Q: What does rev-vdW-DF2//r2SCAN+rVV10 give for the etch step (*N)2SiF2 + HF(g) + NH3(g) → (*N)SiF3 + *NH + NH3(g) (HF breaking the Si-N back bond, with NH3 as the proton's relay; once the site has reacted with 1 HF; the site also has a dative bond to *NH2) on β-Si3N4(0001) with a mixed termination of 6.0 OH nm⁻² and 6.0 NH nm⁻² (cell area 1.50 nm²) (remark: not checked against measurements; the surface is metastable, as it has a lower form)?
A: The reaction energy (from the separated reactants to the separated products) is -0.68 eV and the reaction energy (from the separated reactants to the adsorbed products, before desorption) is -1.30 eV.

Q: What does r2SCAN+rVV10//rev-vdW-DF2 give for the dissociation of BHN(C(CH3)(NCH3))(CH3)* into BN(C(CH3)(NCH3))(CH3)* and H* on Ru(10-15) (remark: not checked against measurements; a bond is so stretched that an adsorbate may be little more than its pieces)?
A: The reaction energy (each species adsorbed separately) is -0.51 eV.